DFT results

Task: estimate the LAK result for monoclinic CoPdNi2Si4 (No. 6) ((001)-plane biaxial strain: +3%, cell clamped out of plane).
Answer: density of states within about 0.2 eV of the Fermi level 0.260 states/eV per atom

Q: What does r²SCAN+D3(BJ) give for trigonal Hf2Sn3S4Se6 (No. 156) (-1.5% equibiaxial strain in (0001))?
A: The lattice constant a is 3.679 Å, the lattice constant c is 30.79 Å, the density is 6.053 g/cm³, the mean distance to the nearest neighbour is 2.617 Å, the shortest distance from Hf to its first shell of neighbours is 2.547 Å and the longest distance from Hf to its first shell of neighbours is 2.648 Å.

Task: estimate the TM result for rhombohedral MoB3 (No. 166).
Answer: calculated band gap 0.0 eV

Task: estimate the PBEsol result for tetragonal CoNi2Pd (No. 123) (-2% equibiaxial strain in (001)).
Answer: orbital moment of the most magnetic element 0.077 μB, energy relative to the unstrained cell 7.599 meV/atom and mean in-plane stress, positive in tension -5.652 GPa

Task: estimate the PBEsol+DMFT result for tetragonal CoGaAl (No. 131) (+2% [001] uniaxial strain).
Answer: largest lasting moment of a d shell in the paramagnet 0.118 μB, largest instantaneous moment of a d shell 1.345 μB and mass enhancement of the quasiparticles 1.232

Task: estimate the WC result for Hg2PbBi5 (Cm) (+0.8% biaxial strain in the (010) plane).
Answer: calculated band gap 0.0 eV

Q: What does MACE-MPA-0 (machine-learned potential) give for cubic Lu3S4 (No. 220)?
A: The formation energy is -1.9 eV per atom.

Q: What does vdW-DF-cx+U give for KLuTe2 (R-3m)?
A: The volume is 34 Å³ per atom.

Q: What does WC give for orthorhombic LaY2RhPd2Al3 (No. 38) (+3% [001] uniaxial strain)?
A: The calculated band gap is 0.0 eV.

Q: What does HSE06 give for PbC2O4 (C2/c) (-0.8% biaxial strain in the (010) plane)?
A: The calculated smallest direct gap is 4.216 eV.

Task: estimate the LDA result for tetragonal ZrMnPd6 (No. 123).
Answer: orbital moment of the most magnetic element 0.016 μB, Poisson's ratio (Hill average) 0.324, longitudinal speed of sound in a polycrystal 5.319 km/s, transverse speed of sound in a polycrystal 2.715 km/s and elastic Debye temperature 370.9 K

Q: What does r2SCAN give for orthorhombic Co3Ir (No. 71)?
A: The calculated band gap is 0.0 eV.

Q: What does HSE06 give for monoclinic LiAgPbSe2 (No. 13)?
A: The volume is 25 Å³ per atom.

Q: What does PBEsol give for In2AlAs2Sb (P-3m1) (-1.5% biaxial strain in the (0001) plane)?
A: The density of states within about 0.2 eV of the Fermi level is 0.454 states/eV per atom, the energy relative to the unstrained cell is 2.905 meV/atom and the mean in-plane stress, positive in tension is -1.296 GPa.

Task: estimate the HSE06 result for tetragonal Mn6SiGeC2 (No. 121) (+2% equibiaxial strain in (001)) (remark: doubtful: it relaxed to a cell whose proportions differ from the given one's by over 8%).
Answer: net magnetic moment 2.4 μB per atom

Q: What does r2SCAN give for monoclinic AlGaNb2O8 (No. 8) (remark: doubtful)?
A: The hole mass (harmonic mean over directions) is 2.622 m_e.